{"formula": "W2Se3S", "case": "free-standing 2D crystal, under an in-plane biaxial strain of +2%", "xc": "DFT (PBE)", "electron affinity [eV]": 3.94}
{"formula": "bismuth(III) telluride", "case": "free-standing 2D crystal, under an in-plane biaxial strain of +1.5%", "xc": "DFT (PBE)", "electron affinity [eV]": 4.70}
{"formula": "tin(II) telluride", "case": "free-standing 2D crystal", "xc": "DFT (PBE)", "electron affinity [eV]": 3.40}
{"formula": "InS", "case": "sheet, -0.75% uniaxial strain in its plane, at right angles to a shortest lattice vector", "xc": "DFT-LDA", "electron affinity [eV]": 4.76}
{"formula": "rubidium fluoride", "case": "free-standing 2D crystal, cell parameters taken from CsF", "xc": "r2SCAN meta-GGA", "electron affinity [eV]": 0.46}
{"formula": "MoSSe", "case": "free-standing 2D crystal", "xc": "HSE06@PBE", "remark": "doubtful", "electron affinity [eV]": 3.89}
{"formula": "Sn3Se5S", "case": "free-standing 2D crystal, under an in-plane biaxial strain of +2%", "xc": "DFT-LDA", "electron affinity [eV]": 5.65}
{"formula": "Sc3SbSe6", "case": "sheet", "xc": "DFT-LDA", "remark": "doubtful", "electron affinity [eV]": 5.32}